| crystal | case | method | remark | lowest temperature of the ALD window (scanned from 50 to 400 °C) [°C] |
|---|---|---|---|---|
| Rh(acac)3–O2–NH3 thermal ALD process for Rh on Rh(111) | doses: 10 Pa for 2 s then 100 Pa for 10 s then 100 Pa for 10 s, with 5 s purges, acac: acetylacetonate | a mean-field microkinetic model on r²SCAN+rVV10//rev-vdW-DF2 (worse than guessing on published processes) | this model missed its lab check; the model has no sink for the precursor's carbon, so any that stays limits growth; the slab's lower magnetic state isn't used | 200 |
| thermal ALD of Ru on Ru(0001) from Ru(acac)3, then O2, then CH3OH | doses: 10 Pa for 2 s then 100 Pa for 10 s then 100 Pa for 10 s, with 5 s purges, acac: acetylacetonate | a mean-field microkinetic model on rev-vdW-DF2 (worse than guessing on published processes) | this model missed its lab check; the model has no sink for the precursor's carbon, so any that stays limits growth; the precursor may go on decomposing, so the real window may end far lower; the film may be impure | 200 |